Computed values

crystal & space group & system & functional & remark & result \\
\hline
Ti2Ag & I4/mmm & (110) surface, 12.1 Å film & PBE & - & electronic density of states near the Fermi level (within about 0.2 eV) 1.331 states/eV per atom \\
TaSe2 & P63/mmc & - & PBE+D3(BJ) & - & electronic density of states near the Fermi level (within about 0.2 eV) 0.817 states/eV per atom \\
fcc Au & - & - & PBEsol & - & electronic density of states near the Fermi level (within about 0.2 eV) 0.286 states/eV per atom; average vF 13.36 10⁵ m/s \\
CoRuGeSi & P4mm & - & PBEsol & - & electronic density of states near the Fermi level (within about 0.2 eV) 0.714 states/eV per atom; average vF 2.398 10⁵ m/s \\
1T-TiTe2 & P-3m1 & sheet, 4 layers & PBE & - & electronic density of states near the Fermi level (within about 0.2 eV) 0.477 states/eV per atom \\
rock-salt LaAs & - & (001) slab, 9.3 Å thick film & PBE+D3(BJ) & doubtful & electronic density of states near the Fermi level (within about 0.2 eV) 0.066 states/eV per atom \\
Si & - & film, in (001) orientation,, approximately 10 Å thick, with In on the outermost Si sites & PBEsol & doubtful & electronic density of states near the Fermi level (within about 0.2 eV) 0.416 states/eV per atom \\
MoN & P63/mmc & (10-10) surface, 7.4 Å film & r2SCAN & - & electronic density of states near the Fermi level (within about 0.2 eV) 0.560 states/eV per atom \\